First-principles data

(110)-oriented Fe2Co2Ni surface in #107, 3.5 Å film by PBEsol+DMFT → maximum dynamically screened moment of a d shell in the paramagnetic state 2.783 μB, largest equal-time local magnetic moment of any d shell 2.906 μB
CaCo2Si2, (100) slab, about 10 Å thick, with Ni for the outermost Co by PBEsol+DMFT → maximum dynamically screened moment of a d shell in the paramagnetic state 0.132 μB, largest equal-time local magnetic moment of any d shell 1.359 μB, QP mass enhancement 1.199
ZrMn2Pd9 in #123 by PBEsol+DMFT → maximum dynamically screened moment of a d shell in the paramagnetic state 4.060 μB, largest equal-time local magnetic moment of any d shell 4.146 μB
La2Fe3 in #164 by PBEsol+DMFT → maximum dynamically screened moment of a d shell in the paramagnetic state 1.808 μB, largest equal-time local magnetic moment of any d shell 2.376 μB
FeCo4 in #87 by PBEsol+DMFT → maximum dynamically screened moment of a d shell in the paramagnetic state 2.282 μB, largest equal-time local magnetic moment of any d shell 2.613 μB
CrMn2Pt in #123, neutral Pt-site vacancy, 32-atom cell by PBEsol+DMFT → maximum dynamically screened moment of a d shell in the paramagnetic state 4.101 μB, largest equal-time local magnetic moment of any d shell 4.232 μB
Mn4NiPd3 in #139 by PBEsol+DMFT (remark: not the ground state) → maximum dynamically screened moment of a d shell in the paramagnetic state 3.846 μB, largest equal-time local magnetic moment of any d shell 3.943 μB
Sr3MnN3 in #176, B substitutional on N, 1 in 12 by PBEsol+DMFT → maximum dynamically screened moment of a d shell in the paramagnetic state 2.006 μB, largest equal-time local magnetic moment of any d shell 2.457 μB
MoCoGa in #216 by PBEsol+DMFT → maximum dynamically screened moment of a d shell in the paramagnetic state 0.076 μB, largest equal-time local magnetic moment of any d shell 1.784 μB
MnCo2Al4 in #166, Hf substitutional on Mn, 1 in 6 by PBEsol+DMFT → maximum dynamically screened moment of a d shell in the paramagnetic state 2.818 μB, largest equal-time local magnetic moment of any d shell 3.107 μB
(110)-oriented HfTaMn2 surface in #123, 4.3 Å film by PBEsol+DMFT → maximum dynamically screened moment of a d shell in the paramagnetic state 1.184 μB, largest equal-time local magnetic moment of any d shell 2.267 μB, QP mass enhancement 2.071
Fe5Co3 in #123 by PBEsol+DMFT → maximum dynamically screened moment of a d shell in the paramagnetic state 2.159 μB, largest equal-time local magnetic moment of any d shell 2.530 μB